First-principles data

According to MACE-MPA-0+D3(BJ) (machine-learned potential), orthorhombic molybdenum tungsten sulfide Mo3WS8 (Imm2) (under uniaxial strain of +0.75% in the [001] direction) has a strain energy Es of 0.825 meV/atom and a uniaxial stress (+ tensile, − compressive) of 1.981 GPa.
According to MACE-MPA-0 (machine-learned potential), monoclinic tantalum oxide Ta2O5 (Cm) (strained +0.75% in shear between [001] and [010]) has a strain energy Es of 0.116 meV/atom and a shearing stress (τ) of 0.378 GPa.
According to SCAN, galena (PbS) (Fm-3m) (+3.6% strain along the [111] axis, no transverse cell relaxation) has a strain energy Es of 8.354 meV/atom and a uniaxial stress (+ tensile, − compressive) of 2.994 GPa.
At the PBEsol+D4 level, the calcium oxide CaO (+3% biaxial (001) strain at constant perpendicular cell length) shows a strain energy Es of 19.75 meV/atom and a mean biaxial stress (tension positive) of 7.231 GPa.
According to revPBE, orthorhombic indium sodium oxide In3Na5O4 (Pmm2) (under uniaxial strain of -0.5% in the [010] direction) has a strain energy Es of 0.054 meV/atom and a uniaxial stress (+ tensile, − compressive) of -0.189 GPa.
At the EAM (force field) level, C14 Laves phase TiFe2 (P6_3/mmc) (under uniaxial strain of +1% in the [11-20] direction) shows a strain energy Es of 0.948 meV/atom and a uniaxial stress (+ tensile, − compressive) of 2.184 GPa.
According to DFT-PBE, trigonal Pb2GeS3 (P-3m1) (-1.2% biaxial strain parallel to (0001)) has a strain energy Es of 1.982 meV/atom and a mean biaxial stress (tension positive) of -1.076 GPa.
At the PBE+D3(BJ) level, beta-Ge3N4 (P6_3/m) (+1.5% biaxial (0001) strain at constant perpendicular cell length) (remark: doubtful: it includes the strain energy of another functional's geometry) shows a strain energy Es of 3.511 meV/atom.
At the SevenNet-l3i5+D3(BJ) (machine-learned potential) level, 2H-PbI2 (-3.6% biaxial strain parallel to (0001)) shows a strain energy Es of 8.853 meV/atom and a mean biaxial stress (tension positive) of -0.991 GPa.
At the PBE+D3(BJ) level, monoclinic yttrium lutetium chloride YLuCl6 (C2) (under uniaxial strain of -0.5% in the [100] direction) shows a strain energy Es of 0.048 meV/atom and a uniaxial stress (+ tensile, − compressive) of -0.105 GPa.
At the PET-OMAD-S (machine-learned potential) level, a two-dimensional structure of BiAsSe2Te (+1% equibiaxial in-plane strain) shows a strain energy Es of 1.211 meV/atom and an average in-plane stress (tensile positive) of 0.679 N/m.
According to PET-OMat-S (machine-learned potential), orthorhombic Al4PAs2Sb (Pmm2) (+2% biaxial strain parallel to (001)) has a strain energy Es of 6.092 meV/atom and a mean biaxial stress (tension positive) of 1.962 GPa.
At the MACE-MPA-0 (machine-learned potential) level, tetragonal vanadium niobium oxide VNbO4 (I-4m2) (+0.5% biaxial strain parallel to (001)) shows a strain energy Es of 0.546 meV/atom and a mean biaxial stress (tension positive) of 1.356 GPa.
At the PET-OMAD-S (machine-learned potential) level, η-AuSn4 (Ccce) (-1.5% biaxial strain parallel to (001)) shows a strain energy Es of 3.008 meV/atom and a mean biaxial stress (tension positive) of -1.332 GPa.
According to DFT-PBE, orthorhombic intermetallic VW (Cmmm) (-2% biaxial strain parallel to (001)) (remark: doubtful: it includes the strain energy of another functional's geometry) has a strain energy Es of 26.97 meV/atom.
At the PET-MAD-S 1.6 (machine-learned potential) level, a sheet of GaSbSe2Te (+4.5% biaxial strain in its plane) shows a strain energy Es of 30.38 meV/atom and an average in-plane stress (tensile positive) of 3.760 N/m.